formula  case  method  remark  harm. freq. [cm-1]  harmonic vibrational frequency upon H-to-D isotopic substitution [cm-1]
α-cristobalite SiO2(101) with 4.9 single silanols per nm²  band of the torsion of OH bonded to Si (one mode per cell) at the reacting site after the step O-HfCl3* + MeNH2 → O-HfCl2(NHMe)* + HCl (earlier: HfCl4 binds at O-H and loses Cl as HCl), 1.6 nm² cell  r2SCAN+rVV10  such values missed their lab check in r2SCAN+rVV10; the product may have lower forms  854  617